HfPd₂Ti₃ (P4mm, No. 99); PET-OMat-S (machine-learned potential); VRH shear modulus G 50.08 GPa; Hill-averaged Young's modulus 133.4 GPa; elastic modulus C11 195.7 GPa; elastic modulus C12 95.05 GPa; elastic modulus C13 115.4 GPa; elastic modulus C33 151.5 GPa
N₃NbSiZr (P3m1, No. 156); HSE12s; DOS within ~0.2 eV of E_F 0.235 states/eV per atom
cubic double perovskite AlO₆Sr₂Ta; PBEsol; aggregate compressional wave velocity V_P 7.054 km/s; S-wave velocity of the polycrystalline material 4.118 km/s; Debye temperature from elastic constants 597.9 K
Ba₂PdSe (R3̄m, No. 166); WC; directionally averaged hole effective mass (harmonic mean) 0.369 mₑ